DFT results

Formula; System; Method; Remark; Result
oxygen interstitial close to the amorphous Al2O3/amorphous In3GaZn2O8 interface; 2.7 Å into the amorphous In3GaZn2O8 from interface 1, bonded to 1 In + 1 O + 1 Zn at charge +1, bonded to 2 Ga + 1 In at charge -2; r2SCAN meta-GGA; "one site in one model; the glass itself may hold the carrier; the defect moves or rebonds away from this site; not converged with the cell's size; the same calculation in HSE06 missed its lab check"; thermodynamic transition level ε(0/-2) relative to the valence band maximum of amorphous In3GaZn2O8 0.65 eV
In on Hf's site near the interface of amorphous HfO2 on amorphous In3GaZn2O8; 1.2 Å into the amorphous HfO2 from interface 2, at a site bonded to 6 O; HSE06 hybrid DFT; "one site in one model; involves a charge at which the stack's own anions bond to each other; this method missed its lab check"; "thermodynamic transition level ε(+1/-1) relative to the valence band maximum of amorphous In3GaZn2O8 1.28 eV; separation between the amorphous In3GaZn2O8 conduction-band edge and the +1/-1 trap level, EC − Et 0.98 eV; thermodynamic transition level ε(+1/-1) relative to the valence band maximum of amorphous HfO2 1.23 eV; separation between the amorphous HfO2 conduction-band edge and the +1/-1 trap level, EC − Et 4.32 eV"